Simulation summary

1. TaNbC2 in P-6m2, Bi substituting for Ta, 1 in 8: DFT (PBE) average DOS within approximately ±0.4 eV of the Fermi level 0.321 states/eV per atom
2. Al$_4$IrRh in I4/mmm, no. 139: DFT (PBE) average DOS within approximately ±0.4 eV of the Fermi level 0.364 states/eV per atom
3. SnGe in P3m1, Pb substituting for Ge (site 1 of 3), 1 in 12: DFT (r2SCAN) average DOS within approximately ±0.4 eV of the Fermi level 0.130 states/eV per atom
4. Si4GeC in Pm, Mg substituting for Si (site 7 of 8), 1 in 24: GFN1-xTB (tight binding) average DOS within approximately ±0.4 eV of the Fermi level 0.263 states/eV per atom
5. Ga$_3$Ta$_2$ in P4/m, no. 83, mercury replacing gallium (next to 4 Ga and 8 Ta), 1 in 18: DFT (PBE) average DOS within approximately ±0.4 eV of the Fermi level 0.443 states/eV per atom
6. SnSTe, sheet: r2SCAN+D3(BJ) average DOS within approximately ±0.4 eV of the Fermi level 0.182 states/eV per atom
7. YHfTi2 in Pmm2: AM05 average DOS within approximately ±0.4 eV of the Fermi level 1.272 states/eV per atom
8. MoSi$_4$W in C2/m, no. 12, iron replacing molybdenum, 16.7% Fe: DFT (PBEsol) average DOS within approximately ±0.4 eV of the Fermi level 0.153 states/eV per atom, spin polarization around the Fermi energy 3.12 %, total magnetic moment per cell 1.469 μ_B, maximum site-projected spin moment 1.262 μ_B
9. PdRuSi$_4$ in R$\bar{3}$m, no. 166, neutral palladium vacancy, 24-atom cell: DFT (PBE) average DOS within approximately ±0.4 eV of the Fermi level 0.389 states/eV per atom
10. CNTiZr in P4mm, no. 99, vanadium replacing zirconium (next to 5 C and 1 N), 25% V: revTPSS average DOS within approximately ±0.4 eV of the Fermi level 0.324 states/eV per atom
11. PtSn$_4$ in Ccce, no. 68: DFT-LDA average DOS within approximately ±0.4 eV of the Fermi level 0.390 states/eV per atom
12. D0a NbNi$_3$: DFT (PBEsol) average DOS within approximately ±0.4 eV of the Fermi level 0.661 states/eV per atom
13. CTaV in P3m1, no. 156: DFT (PBE) average DOS within approximately ±0.4 eV of the Fermi level 0.506 states/eV per atom
14. LiNaPd$_6$ in C2/m, no. 12, platinum replacing palladium (next to 3 Li, 1 Na and 8 Pd), under +2% of biaxial strain in the (001) plane ({101} on the underlying tetragonal axes), 8.33% Pt: DFT (PBEsol) average DOS within approximately ±0.4 eV of the Fermi level 0.981 states/eV per atom
15. AgAuCu$_2$Pd$_2$Sn$_2$ in Pm, no. 6: DFT (PBE) average DOS within approximately ±0.4 eV of the Fermi level 0.369 states/eV per atom, mixing enthalpy with respect to Pm Pd$_3$AgCu$_2$Sn$_2$ and Pm Au$_3$AgCu$_2$Sn$_2$ 4.903 meV atom⁻¹
16. Ru3Ir5 in Amm2, Cu substituting for Ru (site 1 of 3), 16.7% Cu: optB88-vdW average DOS within approximately ±0.4 eV of the Fermi level 0.992 states/eV per atom